First-principles data

crystal & space group & case & method & calculated E_g [eV] \\
\hline
CrRh2 & Cmcm & (010)-oriented surface, 13.7 Å film & HSE & 0.00 \\
NbTl2F4 & Fmmm & - & HSE & 0.00 \\
La6Ag2Zn & P-3m1 & (11-20) surface, 10.9 Å film & HSE & 0.00 \\
Sn2HgBi2 & P-1 & (001)-oriented surface, 17.2 Å film & r²SCAN & 0.00 \\